Computed values

With HSE06 hybrid DFT, we obtain for Hf0.25Zr0.75O2:La (Pca2₁, 6.25% cation-site substitution, 1.56% of O sites vacant for charge balance) (cell and ions relaxed to zero stress, single Zr23Hf7La2O63 SQS cell, single-domain state, 1 along the long axis, 3 along P measured from the fluorite phase) (remark: not checked against measurements) an elastic constant C44 of 85 GPa, an elastic constant C55 of 70 GPa and an elastic constant C66 of 105 GPa. Calculations on FE-phase HfO2 (Pca21) with [La] = 12.5% of cation sites, compensating [V_O] = 3.12% of O sites and the dopants filling consecutive cation c-planes one by one (at zero stress, Hf28La4O62 supercell without domain walls, tensor axes: 1 long axis, 3 along P (P = 0 in fluorite)) with DFT-LDA (remark: not checked against measurements; the polar phase is strongly distorted) yield an elastic constant C44 of 74 GPa, an elastic constant C55 of 70 GPa and an elastic constant C66 of 93 GPa. With r2SCAN meta-GGA, we obtain for polar o-phase Hf0.5Zr0.5O2 (Pca21, No. 29) with Se at an anion-site fraction of 6.25% (cell and ions relaxed to zero stress, single Hf16Zr16O60Se4 SQS cell, single-domain state, 1 along the long axis, 3 along P measured from the fluorite phase) (remark: not checked against measurements) an elastic constant C44 of 43 GPa, an elastic constant C55 of 76 GPa and an elastic constant C66 of 98 GPa. With HSE06 hybrid DFT, we obtain for Hf0.5Zr0.5O2:(Ba,Ta) in the polar Pca2₁ phase, on 3.12% and 6.25% of cation sites respectively (cell and ions relaxed to zero stress, single Zr15Hf14Ta2BaO64 SQS cell, single-domain state, 1 along the long axis, 3 along P measured from the fluorite phase) (remark: not checked against measurements) an elastic constant C44 of 88 GPa, an elastic constant C55 of 80 GPa and an elastic constant C66 of 119 GPa.